Crystal  Space group  Method  Incompressibility [GPa]
Al4TeSe2S  P3m1  PET-OMat-S+D3(BJ) (machine-learned potential)  29
Zn4S3Te  P3m1  MACE-MPA-0 (machine-learned potential)  57
SnPb3O  Pm-3m  MACE-MPA-0 (machine-learned potential)  64
Ca3PF3  Pm-3m  SevenNet-0 (machine-learned potential)  57